Al₂MgCaLi₂N₄ (P2₁/c) | DFT (r2SCAN) | electronic permittivity by r2SCAN 4.58
Cu₂SrO₂ (I4₁/amd) | DFT (r2SCAN) | distance from the electrons' edge to the other spin's 0.00 eV | electrons' distance to the next band at their edge 0.08 eV | holes' least distance to the next band, among the states near their edge 0.00 eV | hole mass in the lightest direction 1.42 mₑ | hole mass in the heaviest direction 5.54 mₑ | distance from the holes' edge to the other spin's 0.00 eV
B20 AlPd | RPA on RPBE's orbitals, for r2SCAN's lowest face | surface energy by the RPA 1.74 J/m²
ZrCu4Al (F-43m), (111) surface | DFT (r2SCAN) | surface energy 1.55 J/m²
NaLiY2C2 (I4/mmm) | DFT (r2SCAN) | volume 20.4 Å³ per atom
Gd₁₅PbO₂₄ (R-3) | DFT (r2SCAN) | calculated band gap 1.44 eV
Hg₂SiTe₄ (I-4) | hybrid DFT (HSE06) | calculated band gap 1.26 eV
CuNa₁₅Si₁₆O₁₆N₁₆ (P1) | DFT (r2SCAN) | hole self-trapping energy 1.95 eV | depth of the self-trapped hole's level 3.18 eV
SrHf4N6 (Cmcm) | r2SCAN+rVV10 | formation energy -1.90 eV per atom
AlBiBa₂SeS₄(210) surface (Pnma) | r2SCAN+rVV10 | surface energy 0.48 J/m²
MoWO₆ (P2₁/m) | hybrid DFT (HSE06) | calculated band gap 0.00 eV
actinium phosphide (AcP) (P6₃/mmc) | hybrid DFT (HSE06) | net magnetic moment 0.00 μB per atom